{"formula": "BiRhCa", "sg": "Pnma", "xc": "DFT (PBEsol)", "E_form [eV atom⁻¹]": -0.58}